[transition-state theory on rev-vdW-DF2//r2SCAN+rVV10] bare Ru(0001), reaction Si(OH)(OtBu)3 → C12H27O4Si* + H* (by O-H scission; Si(OH)(OtBu)3 = tris(tert-butoxy)(hydroxy)silane) at a full inhibitor layer of aniline (bound by aniline → C6H6N* + ½ H2; 1.9 per nm²), less one molecule per cell,, 1.57 nm² cell, gas at 10 Pa (remark: not checked against measurements; an unconfirmed saddle; with estimated vibrations): Arrhenius activation energy referenced to the adsorbed state at 250 °C = 0.03 eV, log10 of the forward rate constant from the adsorbed state (s⁻¹) at 250 °C = 12.8, log10 of the reaction probability at 250 °C = 0.0
[transition-state theory on r2SCAN+rVV10] OH-terminated amorphous HfO2 (6.7 OH nm⁻²), reaction Hf(NEtMe)4 → HfC12H32N4(H)* (in which the surface's O-H bond parts, with what it took from the surface in brackets; Hf(NEtMe)4 = tetrakis(ethylmethylamido)hafnium) at a full inhibitor layer of trimethoxy(propyl)silane (bound by Si(nPr)(OMe)3 + H* → SiC5H13O2* + CH4O; 2.5 per nm²), less one molecule per cell,, 1.19 nm² slab cell, gas phase at 10 Pa (remark: not checked against measurements; crowded by its periodic images; one patch of a glass that a learned potential made; with estimated vibrations): Arrhenius activation energy referenced to the adsorbed state at 250 °C = 0.28 eV, log10 of the forward turnover frequency in s⁻¹ at 250 °C, neglecting the reverse reaction = 0.4
[transition-state theory on rev-vdW-DF2//r2SCAN+rVV10] bare TiN(100), reaction [C6H6N]* + Ru(EtCp)(NC4H4) → EtCp* + [C6H6N]Ru(NC4H4) (Ru(EtCp)(NC4H4) = (ethylcyclopentadienyl)(pyrrolyl)ruthenium) at a full inhibitor layer of aniline (bound by aniline → C6H6N* + ½ H2; 4.5 per nm²), 1.78 nm² cell, gas at 10 Pa (remark: not checked against measurements; from a constrained structure, not a true saddle; its electronic state is in doubt; the final products' energy is unknown; with estimated vibrations): base-10 logarithm of the per-site net rate in s⁻¹ at 150 °C, assuming no competing reactions = -75.3, base-10 logarithm of the per-site net rate in s⁻¹ at 250 °C, assuming no competing reactions = -61.1, base-10 logarithm of the per-site net rate in s⁻¹ at 350 °C, assuming no competing reactions = -51.4
[r2SCAN+rVV10] clean W(110) surface, reaction C8H17S* + H2O → OctSH + OH* at a full inhibitor layer of 1-octanethiol (bound by OctSH → C8H17S* + ½ H2; 6.1 per nm²), 1.48 nm² supercell (remark: this method missed its lab check on layers' densities and losses; a higher saddle may lie on the way): ΔE‡ relative to the separated reactants = 1.17 eV
[transition-state theory on rev-vdW-DF2//r2SCAN+rVV10] OH-terminated amorphous SiO2 (4.1 OH nm⁻²), reaction O-H* + Ru(tmm)(CO)3 → O-Ru(CO)3(tmm·H)* (Ru(tmm)(CO)3 = tricarbonyl(trimethylenemethane)ruthenium) at a full inhibitor layer of phenylphosphonic acid (bound by PhPO3H2 + OH* → PC6H6O3* + H2O; 3.4 per nm²), 1.45 nm² slab cell, gas phase at 10 Pa (remark: not checked against measurements; a surface atom is drawn up, over an unknown barrier; from a constrained structure, not a true saddle; one patch of a glass that a learned potential made; the final products' energy is unknown; the slab has a lower form; with estimated vibrations): base-10 logarithm of the per-site net rate in s⁻¹ at 150 °C, assuming no competing reactions = -56.7, base-10 logarithm of the per-site net rate in s⁻¹ at 250 °C, assuming no competing reactions = -46.2, base-10 logarithm of the per-site net rate in s⁻¹ at 350 °C, assuming no competing reactions = -39.1
[transition-state theory on optB88-vdW//r2SCAN+rVV10] clean Cu(111) surface, reaction [C6H4N3]* + Ru(tmm)(CO)3 → [C6H4N3]Ru(tmm)(CO)2* + CO (Ru(tmm)(CO)3 = tricarbonyl(trimethylenemethane)ruthenium) at a full inhibitor layer of benzotriazole (bound by benzotriazole → C6H4N3* + ½ H2; 4.7 per nm²), less one molecule per cell,, 1.48 nm² slab cell, gas phase at 10 Pa (remark: not checked against measurements; with estimated vibrations): log10 of the forward rate constant from the adsorbed state (s⁻¹) at 250 °C = -9.8, 250 °C desorption rate constant of the gaseous product, as log10(k/s⁻¹) = 7.9, log10 of the reaction probability at 250 °C = -21.3
[optB88-vdW//r2SCAN+rVV10] amorphous Al2O3 with 7.2 F per nm², reaction Mo(PhEt)2 → Mo(PhEt)* + PhEt (Mo(PhEt)2 = bis(ethylbenzene)molybdenum), 2.22 nm² cell (remark: r2SCAN+rVV10 missed its lab check on barriers; a higher saddle may lie on the way; a lower path may exist; one patch of a glass that a learned potential made; the saddle covers only part of the step; the slab has a lower form): activation barrier from the adsorbed state = 2.05 eV
[r2SCAN+rVV10] dimerized (100) face of Si0.5Ge0.5 (2×1 reconstruction, every dimer atom singly H-terminated), reaction Si-H* + Ru(EtCp)2 → Si-Ru(EtCp)* + EtCpH (Ru(EtCp)2 = bis(ethylcyclopentadienyl)ruthenium), 1.22 nm² supercell (remark: this method missed its lab check on barriers; a lower path may exist; one random arrangement of the alloy): activation barrier from the adsorbed state = 1.63 eV, ΔE‡ relative to the separated reactants = 0.97 eV
[transition-state theory on rev-vdW-DF2//r2SCAN+rVV10 (no better than guessing on published processes)] Si(100)(2×1) with each dimer carrying one OH and one H, the OH all on one side of the dimer row, vs. amorphous SiO2 with 4.1 OH/nm², initial uptake of tetrakis(ethylmethylamido)hafnium with no inhibitor, precursor pressure at the surface 10 Pa (remark: this method missed its lab check on sticking probabilities; first steps on ideal surfaces, not a film's selectivity; one patch of a glass that a learned potential made; the slab has a lower form; this approach missed its lab check on selectivity; uptake on SiO2 may be too high; uptake on hydroxylated Si may be too high): log10 uptake-rate selectivity of hydroxylated Si over SiO2 at 150 °C = 0.0, log10 uptake-rate selectivity of hydroxylated Si over SiO2 at 250 °C = 0.0, log10 uptake-rate selectivity of hydroxylated Si over SiO2 at 350 °C = 0.0
[transition-state theory on optB88-vdW//r2SCAN+rVV10] clean Pt(111) surface, reaction Hf(NMe2)4 → Hf(NMe2)3* + NMe2* (Hf(NMe2)4 = tetrakis(dimethylamido)hafnium) at a full inhibitor layer of butanal (bound by butanal → C4H7O* + ½ H2; 5.4 per nm²), less one molecule per cell,, 1.67 nm² slab cell, gas phase at 10 Pa (remark: not checked against measurements; from a constrained structure, not a true saddle; the reference layer relaxed to a lower form; with estimated vibrations): log10 of the forward rate constant from the adsorbed state (s⁻¹) at 250 °C = -18.6